DFT results

formula; space group; case; functional; remark; result
monoclinic C5H10N2O5; C2/c; P = 1 GPa; vdW-DF2; doubtful; hole effective mass m_h* harmonically averaged over directions 7.620 mₑ
orthorhombic MnFe14Co; Cmmm; uniaxially strained by +0.5% along [100]; MEAM (force field); -; "E(ε) − E(0) 0.116 meV atom⁻¹; tension-positive uniaxial stress 0.621 GPa"
trigonal TaMoSi2C4; P3m1; -; hybrid DFT (HSE06); doubtful: it includes the strain energy of another functional's geometry; E_form 0.1 eV/atom
rhombohedral Sr2OsRhO6; R-3; -; DFT (r2SCAN); -; E_form -2.0 eV/atom
tetragonal TiRu5Al4; P4/mmm; P = 2.5 GPa; DFT (r2SCAN); -; volume per atom 13 Å^3/atom
trigonal Cs2NaMnH6; P-3m1; -3% (0001) biaxial strain; mBJ; -; magnetization M 0.2 μ_B/atom
triclinic C12H16Cl4N2O6Pt; P-1; P = 8 GPa; HSE06+D3(BJ); doubtful: the cell isn't fully relaxed; lowest zone-center optical phonon frequency (negative if imaginary) 65.13 1/cm
K2NiF4-type Ca2GeO4; -; +0.75% (100) biaxial strain; hybrid DFT (HSE06); -; calculated bandgap energy 5.0 eV